Computed values

Task: estimate the GGA-PBEsol result for cubic perovskite O3SrZr.
Answer: shear modulus (Hill average) 94.58 GPa, Young's modulus (Hill average) 238.2 GPa, elastic constant C11 343.8 GPa, elastic constant C12 75.25 GPa and elastic constant C44 74.57 GPa
Experiment gives O3SrZr (perovskite, Pnma) a Young's modulus of 170 GPa.

Q: What does PET-OMAD-S (machine-learned potential) give for hexagonal CdS [P63/mmc]?
A: The shear modulus (Hill average) is 15.74 GPa, the Young's modulus (Hill average) is 44.25 GPa, the elastic constant C11 is 103.9 GPa, the elastic constant C12 is 65.17 GPa, the elastic constant C13 is 57.36 GPa and the elastic constant C33 is 135.7 GPa.
As measured, CdS (P63mc) has a Young's modulus of 45 GPa. As measured, CdS (hexagonal, P63mc) has a shear modulus of 15 GPa (293 K, polycrystal average from single-crystal data).